First-principles data

Formula & Space group & Case & lab value & Theory & Remark & Specific surface energy [J m-2] \\
\hline
TiO$_{2}$-II & - & (110) facet, 3.5 Å thick & TiO2 (rutile, P42/mnm): mean surface energy = 2.2 J/m² (surface enthalpy) & Buckingham (force field) & - & 1.74 \\
CSi$_{7}$ & C2/m & (100) facet, 3.7 Å thick & - & GGA-PBEsol & - & 0.61 \\
TaVB$_{4}$ & P6/mmm & (11$\bar{2}$0) facet, 6.1 Å thick & - & HSE & doubtful: it includes the strain energy of another functional's geometry & 2.93 \\
Hg$_{2}$Zn$_{2}$S$_{3}$Te & P3m1 & (11$\bar{2}$0) facet, 10.1 Å thick & - & HISS & doubtful: it includes the strain energy of another functional's geometry & 0.08 \\